Calculated properties

Task: estimate the HSE06 on r2SCAN geometries result for an O atom (bonded to 2 In and 1 Ga; to 2 In, 1 Ga and 1 Zn without the defect; 3.62 Å from the defect) at interstitial H (charge +1; as a hydroxyl; nearest metals Ga at 2.4 Å, In at 2.6 Å, Ga at 2.8 Å, Ga at 2.9 Å and Zn at 3.0 Å) in amorphous form of InGaZnO₄ (remark: such values missed their lab check; a learned potential made the glass; includes a lasting rearrangement of the glass).
Answer: oxygen-17 quadrupolar coupling C_Q 5.22 MHz

Task: estimate the HSE06 on r2SCAN geometries result for an O atom (of a hydroxyl; neighbours Ga at 1.86 Å (which has 4 O), Ga at 1.90 Å (5 O); H at 0.983 Å; 0.98 Å from the defect) at interstitial H (charge +1; as a hydroxyl; nearest metals Ga at 2.4 Å, Ga at 2.6 Å, Ga at 2.6 Å, Ga at 2.8 Å and Ga at 3.4 Å) in amorphous Ga-Zn oxide (Ga:Zn = 5:1) (remark: such values missed their lab check; a learned potential made the glass; includes a lasting rearrangement of the glass).
Answer: oxygen-17 quadrupolar coupling C_Q 8.03 MHz and quadrupole asymmetry parameter η 0.48